Relaxed structures from a DFT study of Si on As's site next to interstitial H in GaAs (F-43m)

They can include metastable forms and reference structures, such as a clean host or a free molecule. Learned potentials proposed many of the starting structures, and made any amorphous part.

A periodic cell (As127Ga128HSi), relaxed in HSE06:
257
Lattice="-11.367 11.367 11.367 11.367 -11.367 11.367 11.367 11.367 -11.367" pbc="T T T"
Ga 11.356 11.356 -11.344
As 12.787 9.94 -9.933
Ga 8.519 11.361 -8.519
As 7.104 7.104 -7.106
As 12.786 7.103 -7.102
As 9.945 9.944 -7.102
As 7.103 12.788 -7.103
Ga 11.366 5.682 -5.684
Ga 17.048 5.682 -5.683
Ga 8.524 8.524 -5.682
Ga 14.21 8.507 -5.665
Ga 5.682 11.368 -5.682
Ga 11.361 11.368 -5.679
As 7.104 4.262 -4.261
As 12.786 4.262 -4.262
As 9.945 7.103 -4.262
As 7.104 9.947 -4.262
As 12.786 9.944 -4.262
As 4.261 12.789 -4.263
As 9.942 12.788 -4.258
As 15.63 7.091 -4.249
Ga 11.366 2.841 -2.842
Ga 17.047 2.841 -2.842
Ga 8.527 5.681 -2.839
Ga 14.207 5.676 -2.834
Ga 5.685 8.529 -2.84
Ga 11.366 8.526 -2.841
Ga 2.842 11.369 -2.842
Ga 8.522 11.368 -2.839
Ga 5.682 14.21 -2.841
Ga 2.841 17.051 -2.842
As 4.284 4.317 -1.475
As 12.785 1.42 -1.42
As 18.468 1.42 -1.421
As 9.946 4.26 -1.419
As 15.628 4.258 -1.416
As 7.104 7.103 -1.42
As 12.786 7.103 -1.42
As 4.263 9.948 -1.421
As 9.945 9.946 -1.421
As 1.425 12.788 -1.416
As 7.102 12.789 -1.42
As 4.262 15.631 -1.42
As 1.422 18.471 -1.419
Ga 2.584 3.097 -0.257
Ga 11.362 0 0
Ga 17.048 0 0.002
Ga 8.519 2.841 0.001
Ga 14.205 2.84 0.002
Ga 19.885 2.844 -0.002
Ga 5.693 5.693 0.023
Ga 11.366 5.683 0
Ga 17.047 5.683 0.001
Ga 2.838 8.532 -0.002
Ga 8.527 8.525 0.001
Ga -0.001 11.369 0.001
Ga 5.683 11.369 0.002
Ga 2.843 14.211 0.002
Ga -0.001 17.05 0
H 3.57 2.111 0.729
As 12.786 -1.42 1.42
As 18.469 -1.422 1.42
As 9.942 1.42 1.422
As 15.628 1.421 1.42
As 21.301 1.42 1.421
As 1.365 4.317 1.443
As 7.11 4.263 1.434
As 12.785 4.262 1.422
As 18.468 4.263 1.422
As 4.262 7.115 1.421
As 9.95 7.108 1.421
As 15.627 7.104 1.421
As 1.42 9.948 1.422
As 7.105 9.947 1.42
As -1.422 12.789 1.421
As 4.261 12.789 1.421
As 1.421 15.631 1.422
Si 4.456 1.227 1.615
Ga 5.688 -2.843 2.847
Ga 11.367 -2.842 2.841
Ga 8.525 -0.006 2.848
Ga 14.205 0.003 2.838
Ga 11.362 2.842 2.841
Ga 17.048 2.84 2.842
Ga -2.846 5.682 2.844
Ga 8.529 5.688 2.84
Ga 14.207 5.683 2.841
Ga 0.001 8.529 2.844
Ga 5.688 8.53 2.847
Ga 11.369 8.527 2.841
Ga -2.841 11.368 2.841
Ga 2.843 11.369 2.842
Ga 8.526 11.368 2.841
Ga 0 14.21 2.841
Ga 5.679 14.212 2.839
Ga 2.841 17.054 2.841
Ga -0.006 19.887 2.84
Ga 2.855 -0.021 2.863
Ga -0.01 2.819 2.852
Ga 5.704 2.827 2.863
Ga 2.864 5.693 2.853
As 12.789 -4.262 4.259
As 4.261 -1.45 4.292
As 9.95 -1.424 4.266
As 15.63 -1.414 4.255
As 1.42 1.408 4.269
As 7.133 1.422 4.293
As 12.786 1.422 4.262
As -1.421 4.262 4.263
As 4.275 4.263 4.269
As 9.946 4.264 4.265
As 15.628 4.261 4.261
As -4.265 7.104 4.263
As 1.421 7.103 4.263
As 7.106 7.105 4.265
As 12.787 7.105 4.262
As -1.421 9.947 4.263
As 4.261 9.947 4.264
As 9.946 9.945 4.261
As -4.262 12.788 4.262
As 1.421 12.789 4.261
As 7.096 12.786 4.255
As -1.422 15.629 4.263
As 4.26 15.631 4.262
Ga 8.524 -2.841 5.683
Ga 14.205 -2.828 5.67
Ga 5.689 -0.005 5.685
Ga 11.367 0.001 5.684
Ga -2.843 2.841 5.686
Ga 2.841 2.841 5.678
Ga 8.543 2.839 5.703
Ga 14.206 2.842 5.683
Ga 0.001 5.681 5.687
Ga 5.681 5.688 5.688
Ga 11.367 5.683 5.683
Ga 17.048 5.68 5.681
Ga -2.842 8.524 5.683
Ga 2.842 8.525 5.686
Ga 8.525 8.526 5.684
Ga -5.679 11.361 5.679
Ga 0.002 11.368 5.681
Ga 5.682 11.368 5.685
Ga -2.841 14.208 5.683
Ga 2.841 14.21 5.683
Ga 8.511 14.211 5.67
Ga -5.682 17.049 5.68
As 9.944 -4.262 7.104
As 15.635 -4.24 7.082
As 7.106 -1.424 7.11
As 12.789 -1.418 7.103
As 4.263 1.42 7.101
As 9.959 1.42 7.118
As -4.264 4.262 7.104
As 1.422 4.26 7.105
As 7.106 4.264 7.105
As 12.788 4.263 7.105
As -1.421 7.103 7.104
As 4.262 7.108 7.109
As 9.946 7.105 7.105
As 15.629 7.1 7.101
As -4.261 9.944 7.104
As 1.42 9.946 7.104
As 7.102 9.945 7.105
As -1.417 12.787 7.101
As 4.26 12.788 7.104
As 9.923 12.781 7.082
As 7.1 15.628 7.103
Ga 8.517 -5.679 8.521
Ga 14.202 -5.643 8.485
Ga 5.682 -2.842 8.526
Ga 11.361 -2.834 8.521
Ga 2.841 0 8.521
Ga 8.525 0.001 8.526
Ga -0.001 2.841 8.525
Ga 5.682 2.842 8.522
Ga 11.374 2.843 8.533
Ga -2.843 5.683 8.525
Ga 2.841 5.684 8.525
Ga 8.524 5.683 8.526
Ga -5.686 8.52 8.52
Ga 0 8.526 8.525
Ga 5.681 8.527 8.528
Ga 11.368 8.522 8.528
Ga -8.503 11.356 8.516
Ga -2.838 11.368 8.52
Ga 2.84 11.367 8.526
Ga 8.521 11.364 8.527
Ga -5.674 14.186 8.516
As 9.937 -7.1 9.942
As 7.1 -4.262 9.948
As 12.783 -4.254 9.942
As 4.261 -1.42 9.945
As 9.944 -1.418 9.948
As 1.421 1.42 9.945
As 7.103 1.422 9.945
As -1.421 4.262 9.945
As 4.262 4.262 9.945
As 9.946 4.263 9.947
As -4.261 7.103 9.945
As 1.421 7.103 9.945
As 7.103 7.105 9.946
As -7.092 9.94 9.946
As -1.421 9.944 9.945
As 4.261 9.948 9.947
As 9.946 9.945 9.947
As -4.257 12.775 9.946
Ga 11.326 -5.643 11.361
Ga 2.841 -2.841 11.365
Ga 8.511 -2.828 11.365
Ga 0 0.001 11.366
Ga 5.679 0.003 11.364
Ga -2.843 2.843 11.367
Ga 2.843 2.84 11.365
Ga 8.524 2.842 11.365
Ga -5.685 5.687 11.367
Ga 0.007 5.676 11.366
Ga 5.682 5.683 11.366
Ga -8.526 8.531 11.367
Ga -2.824 8.507 11.369
Ga 2.839 8.526 11.367
Ga 8.524 8.523 11.368
Ga -5.663 11.347 11.381
As 9.923 -4.24 12.794
As 1.421 -1.419 12.787
As 7.096 -1.414 12.789
As -1.422 1.421 12.786
As 4.261 1.421 12.787
As -4.264 4.264 12.786
As 1.425 4.258 12.788
As 7.102 4.261 12.787
As -7.104 7.108 12.789
As -1.408 7.091 12.789
As 4.261 7.104 12.786
As 9.941 7.1 12.788
As -4.234 9.917 12.787
Ga 5.682 -2.843 14.208
Ga 2.843 0 14.207
Ga -0.001 2.841 14.206
Ga 5.683 2.84 14.207
Ga -2.842 5.682 14.207
Ga 2.842 5.683 14.206
Ga 8.522 5.68 14.208
Ga 5.682 8.524 14.208
As 4.261 -1.422 15.629
As 1.42 1.42 15.627
As -1.423 4.261 15.626
As 4.263 4.263 15.627
As -4.261 7.099 15.632
Ga 0.001 -0.003 17.047
Ga 2.838 2.844 17.044
Ga -0.005 5.688 17.043
Ga 2.842 -2.844 17.05
As 1.421 -1.422 18.473
As 4.262 1.42 18.46
As 1.416 4.267 18.463
Ga -0.041 2.848 19.852
As 1.365 1.398 21.258

A periodic cell (As127Ga128HSi), relaxed in DD-r2SCAN (8.6% exact exchange):
257
Lattice="-11.3152 11.3152 11.3152 11.3152 -11.3152 11.3152 11.3152 11.3152 -11.3152" pbc="T T T"
Ga 11.306 11.304 -11.292
As 12.729 9.895 -9.887
Ga 8.481 11.309 -8.48
As 7.073 7.071 -7.072
As 12.728 7.071 -7.069
As 9.9 9.898 -7.069
As 7.071 12.73 -7.07
Ga 11.315 5.656 -5.657
Ga 16.971 5.656 -5.656
Ga 8.486 8.485 -5.656
Ga 5.657 11.316 -5.656
Ga 11.31 11.316 -5.652
Ga 14.146 8.468 -5.639
As 7.072 4.242 -4.241
As 12.729 4.242 -4.242
As 9.9 7.071 -4.242
As 15.559 7.058 -4.229
As 7.072 9.901 -4.242
As 12.728 9.898 -4.242
As 4.243 12.731 -4.243
As 9.897 12.729 -4.238
Ga 11.315 2.828 -2.828
Ga 16.97 2.827 -2.828
Ga 14.143 5.65 -2.821
Ga 8.489 5.655 -2.826
Ga 5.66 8.489 -2.826
Ga 11.315 8.486 -2.827
Ga 2.83 11.317 -2.828
Ga 8.484 11.316 -2.825
Ga 5.657 14.145 -2.827
Ga 2.829 16.972 -2.828
As 4.265 4.296 -1.467
As 12.728 1.413 -1.413
As 18.385 1.413 -1.414
As 9.901 4.241 -1.412
As 15.558 4.238 -1.409
As 7.072 7.07 -1.413
As 12.729 7.071 -1.413
As 4.244 9.903 -1.414
As 9.9 9.9 -1.413
As 1.419 12.729 -1.409
As 7.07 12.73 -1.412
As 4.244 15.559 -1.413
As 1.416 18.386 -1.412
Ga 2.575 3.082 -0.254
Ga 11.311 0 0.001
Ga 16.971 -0.001 0.003
Ga 8.481 2.828 0.001
Ga 14.141 2.826 0.003
Ga 19.795 2.831 -0.002
Ga 5.668 5.666 0.024
Ga 11.315 5.657 0.001
Ga 16.97 5.657 0.002
Ga 2.826 8.492 -0.002
Ga 8.488 8.486 0.002
Ga 0 11.317 0.002
Ga 5.658 11.316 0.003
Ga 2.831 14.146 0.003
Ga 0 16.972 0.001
H 3.551 2.108 0.726
As 12.728 -1.414 1.414
As 18.386 -1.416 1.415
As 9.897 1.413 1.416
As 15.557 1.414 1.415
As 21.205 1.413 1.416
As 7.078 4.243 1.428
As 12.728 4.242 1.416
As 18.385 4.243 1.416
As 1.361 4.296 1.437
As 4.244 7.083 1.416
As 9.905 7.075 1.415
As 1.414 9.902 1.416
As 7.073 9.901 1.415
As -1.415 12.731 1.415
As 4.243 12.73 1.415
As 1.415 15.559 1.416
Si 4.434 1.224 1.607
Ga 5.663 -2.83 2.835
Ga 11.316 -2.83 2.828
Ga 16.972 -2.831 2.828
Ga 2.843 -0.02 2.849
Ga 8.487 -0.006 2.835
Ga 14.141 0.003 2.826
Ga -0.009 2.805 2.84
Ga 5.677 2.814 2.849
Ga 11.311 2.828 2.829
Ga 16.971 2.826 2.83
Ga -2.832 5.655 2.832
Ga 2.852 5.666 2.84
Ga 8.491 5.662 2.828
Ga 14.143 5.656 2.829
Ga 0.002 8.489 2.832
Ga 5.663 8.491 2.835
Ga 11.318 8.488 2.828
Ga -2.828 11.316 2.829
Ga 2.831 11.316 2.83
Ga 8.488 11.316 2.828
Ga 0.001 14.145 2.829
Ga 5.654 14.146 2.826
Ga 2.829 16.976 2.829
Ga -0.005 19.796 2.828
As 7.074 -4.249 4.247
As 12.731 -4.243 4.241
As 9.906 -1.418 4.247
As 15.559 -1.408 4.237
As 1.414 1.401 4.25
As 12.728 1.415 4.243
As -1.413 4.242 4.244
As 4.256 4.243 4.25
As 9.901 4.244 4.246
As 15.557 4.241 4.242
As -4.244 7.071 4.244
As 1.415 7.07 4.244
As 7.074 7.072 4.246
As 12.73 7.072 4.244
As -1.414 9.901 4.244
As 4.243 9.901 4.245
As 9.901 9.9 4.243
As -4.242 12.73 4.243
As 1.416 12.73 4.242
As 7.065 12.728 4.237
As -1.415 15.558 4.244
As 4.242 15.559 4.243
As 4.242 -1.443 4.273
As 7.101 1.416 4.273
Ga 14.141 -2.816 5.645
Ga 8.473 14.146 5.645
Ga 8.486 -2.829 5.658
Ga 5.663 -0.006 5.659
Ga 11.316 0.001 5.659
Ga -2.829 2.827 5.66
Ga 2.829 2.828 5.653
Ga 8.505 2.826 5.677
Ga 14.142 2.829 5.658
Ga 0.002 5.655 5.661
Ga 5.656 5.662 5.663
Ga 11.316 5.657 5.658
Ga 16.971 5.654 5.656
Ga -2.828 8.485 5.658
Ga 2.83 8.486 5.66
Ga 8.487 8.486 5.659
Ga -5.652 11.309 5.654
Ga 0.003 11.316 5.656
Ga 5.656 11.316 5.66
Ga -2.827 14.143 5.658
Ga 2.828 14.145 5.658
Ga -5.655 16.97 5.655
As 9.9 -4.243 7.072
As 15.565 -4.222 7.051
As 7.075 -1.418 7.078
As 12.731 -1.412 7.072
As 4.244 1.413 7.069
As 9.914 1.413 7.086
As -4.243 4.242 7.072
As 1.416 4.241 7.073
As 7.074 4.244 7.074
As 12.73 4.243 7.074
As -1.414 7.071 7.072
As 4.243 7.075 7.077
As 9.902 7.072 7.074
As 15.559 7.067 7.069
As -4.241 9.898 7.072
As 1.415 9.9 7.072
As 7.071 9.9 7.073
As -1.41 12.729 7.069
As 4.241 12.729 7.073
As 9.878 12.723 7.051
As 7.069 15.556 7.072
Ga 14.138 -5.618 8.447
Ga 8.479 -5.653 8.483
Ga 5.656 -2.83 8.488
Ga 11.31 -2.822 8.483
Ga 2.829 0 8.483
Ga 8.487 0.001 8.488
Ga 0 2.828 8.487
Ga 5.657 2.828 8.483
Ga 11.323 2.829 8.495
Ga -2.829 5.656 8.487
Ga 2.829 5.657 8.487
Ga 8.486 5.657 8.488
Ga -5.659 8.481 8.482
Ga 0.001 8.486 8.487
Ga 5.656 8.488 8.49
Ga 11.317 8.483 8.489
Ga -8.464 11.304 8.478
Ga -2.824 11.316 8.482
Ga 2.827 11.315 8.488
Ga 8.483 11.312 8.489
Ga -5.647 14.121 8.478
As 9.892 -7.068 9.897
As 7.069 -4.243 9.903
As 12.725 -4.235 9.897
As 4.242 -1.414 9.9
As 9.9 -1.412 9.903
As 1.415 1.413 9.9
As 7.071 1.415 9.9
As -1.414 4.242 9.901
As 4.244 4.242 9.9
As 9.902 4.243 9.902
As -4.241 7.071 9.9
As 1.415 7.071 9.901
As 7.072 7.072 9.902
As -7.059 9.895 9.901
As -1.414 9.898 9.9
As 4.242 9.902 9.903
As 9.902 9.9 9.902
As -4.238 12.716 9.901
Ga 11.275 -5.618 11.31
Ga 2.828 -2.829 11.314
Ga 8.473 -2.816 11.313
Ga 0 0 11.315
Ga 5.654 0.003 11.313
Ga -2.83 2.83 11.316
Ga 2.83 2.827 11.313
Ga 8.486 2.829 11.314
Ga 0.007 5.65 11.315
Ga -5.658 5.661 11.316
Ga 5.657 5.656 11.315
Ga -8.486 8.491 11.316
Ga -2.811 8.468 11.318
Ga 2.827 8.487 11.316
Ga 8.486 8.484 11.317
Ga -5.639 11.296 11.33
As 4.241 -4.244 12.73
As 9.879 -4.222 12.737
As 1.416 -1.413 12.729
As 7.065 -1.408 12.731
As -1.415 1.414 12.729
As 4.243 1.414 12.729
As -4.244 4.244 12.729
As 1.419 4.238 12.73
As 7.07 4.241 12.729
As -7.071 7.075 12.731
As -1.401 7.058 12.731
As 4.243 7.072 12.729
As 9.897 7.067 12.731
As -4.215 9.872 12.729
Ga 5.656 -2.831 14.144
Ga 2.831 -0.001 14.143
Ga 0 2.827 14.142
Ga 5.658 2.826 14.143
Ga -2.828 5.656 14.143
Ga 2.83 5.657 14.142
Ga 8.484 5.654 14.143
As 4.243 -1.416 15.558
As 1.414 1.413 15.557
As -1.416 4.241 15.556
As 4.244 4.243 15.557
Ga 2.83 -2.831 16.973
Ga 0.002 -0.003 16.97
Ga 2.826 2.831 16.967
Ga -0.005 5.662 16.966
As 1.415 -1.415 18.389
As 4.244 1.413 18.377
As 1.41 4.247 18.379
Ga -0.04 2.834 19.762
As 1.36 1.392 21.163

A periodic cell (As127Ga128HSi), relaxed in r2SCAN:
257
Lattice="-11.3358 11.3358 11.3358 11.3358 -11.3358 11.3358 11.3358 11.3358 -11.3358" pbc="T T T"
Ga 11.327 11.325 -11.312
As 12.753 9.913 -9.905
Ga 8.497 11.33 -8.496
As 7.085 7.084 -7.085
As 12.751 7.084 -7.082
As 9.918 9.916 -7.082
As 7.084 12.753 -7.083
Ga 11.336 5.667 -5.668
Ga 17.002 5.666 -5.667
Ga 8.501 8.5 -5.666
Ga 5.667 11.336 -5.666
Ga 11.331 11.337 -5.663
Ga 14.172 8.483 -5.649
As 4.25 12.754 -4.25
As 7.085 4.25 -4.249
As 12.752 4.25 -4.249
As 9.918 7.084 -4.249
As 15.588 7.071 -4.237
As 7.085 9.919 -4.25
As 12.751 9.916 -4.25
As 9.915 12.752 -4.246
Ga 11.336 2.833 -2.833
Ga 17.001 2.833 -2.833
Ga 8.505 5.665 -2.831
Ga 14.169 5.66 -2.826
Ga 5.67 8.505 -2.831
Ga 11.336 8.502 -2.832
Ga 2.835 11.338 -2.833
Ga 8.5 11.337 -2.83
Ga 5.667 14.171 -2.833
Ga 2.834 17.003 -2.833
As 4.273 4.304 -1.47
As 12.751 1.416 -1.416
As 18.418 1.415 -1.416
As 9.919 4.248 -1.414
As 15.586 4.246 -1.411
As 7.085 7.083 -1.415
As 12.752 7.084 -1.416
As 4.252 9.921 -1.416
As 9.918 9.919 -1.416
As 1.422 12.753 -1.411
As 7.083 12.753 -1.415
As 4.251 15.588 -1.416
As 1.419 18.42 -1.414
Ga 2.578 3.089 -0.255
Ga 11.332 0 0.001
Ga 17.002 -0.001 0.003
Ga 8.496 2.833 0.001
Ga 14.167 2.832 0.003
Ga 19.831 2.836 -0.002
Ga 5.679 5.677 0.024
Ga 11.336 5.667 0.001
Ga 17.001 5.667 0.002
Ga 2.832 8.508 -0.002
Ga 8.504 8.502 0.002
Ga 0 11.338 0.002
Ga 5.668 11.337 0.003
Ga 2.836 14.172 0.003
Ga 0 17.003 0.001
H 3.557 2.11 0.724
As 12.751 -1.416 1.416
As 18.42 -1.419 1.417
As 9.915 1.415 1.419
As 15.586 1.417 1.417
As 21.243 1.416 1.418
As 12.751 4.25 1.418
As 1.363 4.304 1.44
As 7.09 4.25 1.431
As 18.418 4.251 1.419
As 4.251 7.096 1.418
As 9.923 7.088 1.418
As 1.417 9.921 1.419
As 7.086 9.919 1.417
As -1.417 12.754 1.417
As 4.25 12.753 1.417
As 1.417 15.588 1.418
Si 4.443 1.224 1.61
Ga 5.673 -2.835 2.84
Ga 11.337 -2.835 2.833
Ga 17.003 -2.836 2.834
Ga 8.502 -0.006 2.84
Ga 14.167 0.003 2.831
Ga -0.009 2.81 2.846
Ga 11.332 2.834 2.834
Ga 17.002 2.832 2.835
Ga -2.837 5.665 2.837
Ga 2.857 5.677 2.846
Ga 8.506 5.672 2.833
Ga 14.168 5.667 2.834
Ga 0.002 8.505 2.837
Ga 5.673 8.506 2.84
Ga 11.339 8.503 2.833
Ga -2.833 11.336 2.834
Ga 2.836 11.337 2.835
Ga 8.503 11.336 2.834
Ga 0.001 14.171 2.834
Ga 5.665 14.172 2.831
Ga 2.834 17.007 2.834
Ga -0.005 19.833 2.833
Ga 2.85 -0.019 2.853
Ga 5.686 2.818 2.853
As 12.754 -4.25 4.248
As 15.588 -1.41 4.244
As 15.586 4.249 4.25
As 1.418 12.753 4.25
As 7.078 12.751 4.244
As 7.087 -4.256 4.254
As 4.249 -1.446 4.28
As 9.924 -1.42 4.254
As 1.417 1.403 4.257
As 7.113 1.418 4.28
As 12.751 1.418 4.251
As -1.416 4.25 4.252
As 4.264 4.25 4.257
As 9.919 4.252 4.254
As -4.252 7.084 4.252
As 1.418 7.083 4.252
As 7.087 7.085 4.254
As 12.753 7.085 4.251
As -1.417 9.92 4.252
As 4.25 9.919 4.253
As 9.919 9.918 4.251
As -4.25 12.753 4.251
As -1.418 15.586 4.251
As 4.249 15.588 4.251
Ga 8.501 -2.834 5.668
Ga 14.167 -2.821 5.655
Ga 5.673 -0.006 5.669
Ga 11.337 0.001 5.669
Ga -2.834 2.833 5.671
Ga 2.834 2.833 5.663
Ga 8.52 2.831 5.687
Ga 14.168 2.834 5.668
Ga 0.002 5.665 5.672
Ga 5.666 5.672 5.673
Ga 11.336 5.668 5.668
Ga 17.002 5.664 5.667
Ga -2.833 8.5 5.668
Ga 2.835 8.502 5.671
Ga 8.503 8.502 5.67
Ga -5.662 11.33 5.664
Ga 0.003 11.337 5.667
Ga 5.667 11.336 5.67
Ga -2.832 14.168 5.668
Ga 2.834 14.171 5.668
Ga 8.489 14.172 5.655
Ga -5.666 17.001 5.665
As 9.918 -4.25 7.085
As 15.593 -4.229 7.064
As 7.087 -1.42 7.09
As 12.754 -1.414 7.085
As 4.252 1.415 7.082
As 9.932 1.416 7.099
As 1.419 4.248 7.086
As -4.251 4.25 7.085
As 7.087 4.252 7.086
As 12.753 4.251 7.087
As -1.416 7.084 7.085
As 4.251 7.088 7.09
As 9.92 7.085 7.086
As 15.587 7.08 7.082
As -4.249 9.916 7.085
As 1.417 9.919 7.085
As 7.084 9.918 7.086
As 9.897 12.746 7.064
As -1.413 12.752 7.082
As 4.249 12.753 7.086
As 7.081 15.585 7.084
Ga 8.494 -5.664 8.498
Ga 14.164 -5.628 8.462
Ga 5.667 -2.835 8.504
Ga 11.331 -2.827 8.498
Ga 2.834 0 8.499
Ga 8.502 0.001 8.504
Ga 0 2.833 8.502
Ga 5.667 2.834 8.499
Ga 11.343 2.834 8.51
Ga -2.834 5.667 8.503
Ga 2.834 5.667 8.502
Ga 8.501 5.668 8.503
Ga -5.67 8.497 8.498
Ga 0.001 8.502 8.503
Ga 5.667 8.503 8.506
Ga 11.338 8.498 8.505
Ga -8.479 11.325 8.494
Ga -2.829 11.337 8.498
Ga 2.833 11.336 8.503
Ga 8.498 11.333 8.505
Ga -5.657 14.146 8.494
As 9.91 -7.081 9.915
As 7.081 -4.25 9.921
As 12.748 -4.243 9.915
As 4.249 -1.416 9.918
As 9.918 -1.414 9.921
As 1.417 1.416 9.918
As 7.084 1.418 9.918
As -1.416 4.25 9.919
As 4.251 4.25 9.918
As 9.92 4.251 9.92
As -4.249 7.084 9.918
As 1.418 7.084 9.919
As 7.085 7.085 9.92
As -7.072 9.913 9.92
As -1.416 9.916 9.918
As 4.25 9.92 9.921
As 9.92 9.918 9.92
As -4.246 12.739 9.92
Ga 11.296 -5.628 11.331
Ga 2.834 -2.834 11.335
Ga 8.489 -2.821 11.334
Ga 0.001 0 11.335
Ga 5.665 0.003 11.334
Ga -2.835 2.835 11.336
Ga 2.836 2.832 11.334
Ga 8.501 2.834 11.335
Ga -5.669 5.671 11.337
Ga 0.007 5.66 11.336
Ga 5.667 5.667 11.335
Ga -8.502 8.507 11.337
Ga -2.816 8.483 11.339
Ga 2.832 8.502 11.336
Ga 8.501 8.499 11.337
Ga -5.649 11.317 11.352
As 4.249 -4.251 12.753
As 9.897 -4.229 12.76
As 1.418 -1.416 12.752
As 7.078 -1.41 12.755
As -1.417 1.417 12.752
As 4.25 1.417 12.753
As 1.422 4.246 12.753
As 7.083 4.249 12.752
As -4.252 4.252 12.752
As -7.084 7.088 12.755
As -1.404 7.071 12.754
As 4.25 7.085 12.752
As 9.915 7.08 12.754
As -4.223 9.89 12.752
Ga 5.667 -2.836 14.17
Ga 2.836 -0.001 14.169
Ga 0 2.832 14.168
Ga 5.668 2.832 14.169
Ga -2.833 5.666 14.169
Ga 2.835 5.667 14.168
Ga 8.5 5.664 14.169
As 4.25 -1.419 15.587
As 1.417 1.415 15.585
As -1.418 4.249 15.584
As 4.252 4.251 15.585
Ga 2.835 -2.837 17.004
Ga 0.002 -0.003 17.001
Ga 2.832 2.836 16.998
Ga -0.005 5.672 16.997
As 1.418 -1.418 18.423
As 4.251 1.416 18.41
As 1.412 4.255 18.413
Ga -0.04 2.839 19.798
As 1.363 1.394 21.201
